Calculated properties

With PBEsol, we obtain for Ni impurity at the fcc Cu Σ9[1-10](111)/(-1-15) asymmetric tilt grain boundary (solute coverage of one atom per 1.00 nm²) (remark: the same calculation in r2SCAN missed its lab check) an E<sub>seg</sub>,min (from a bulk Cu substitutional site, negative if bound) of 0.00 eV.